hybrid DFT (HSE06) run on LuCrO4 (I41/amd), (110) surface, 4.9 Å film finished: calculated bandgap = 2.41 eV
HSE12 run on ZrSe2 (P63mc, no. 186) finished: calculated bandgap = 1.36 eV [lab value: ZrSe2 (phase not stated): band gap = 1.2 eV (single crystal, 298 K, indirect, E perpendicular to c, optical transmission)]
DFT-LDA run on Pd2Zn3Al2 (001) surface (C2/m, no. 12), 12.6-Å-thick slab finished: calculated bandgap = 0.00 eV
DFT (PBEsol) run on BaBi2O6 (P-31m) finished: calculated bandgap = 1.49 eV [lab value: band gap = 1.93 eV (PbSb2O6 type)]
HISS run on TaNiGa (10-10) surface (P-62m, no. 189), 21.7-Å-thick slab finished: calculated bandgap = 0.00 eV
hybrid DFT (HSE06) run on KLi2AsBr6 (11-20) surface (R-3, no. 148), 13.4-Å-thick slab finished: calculated bandgap = 3.62 eV
hybrid DFT (HSE06) run on GdBiO4 (001) surface (P21/c, no. 14), 11.6-Å-thick slab finished: calculated bandgap = 1.76 eV
DFT (r2SCAN) run on GdRuSi (100) surface (P4/nmm, no. 129), 4.2-Å-thick slab finished: calculated bandgap = 0.00 eV
DFT (PBEsol) run on TbPtP (11-20) surface (P-6m2, no. 187), 4.1-Å-thick slab finished: calculated bandgap = 0.00 eV
hybrid DFT (HSE06) run on ScZrSnC (11-20) surface (P63mc, no. 186), 6.7-Å-thick slab finished: calculated bandgap = 0.00 eV
r²SCAN+D3(BJ) run on Cu8Al3 (C2/m, no. 12) finished: calculated bandgap = 0.00 eV
DFT (PBEsol) run on TaMo, (001) film, about 11 Å thick ({110} on the underlying cubic axes), with Nb for the outermost Ta finished: calculated bandgap = 0.00 eV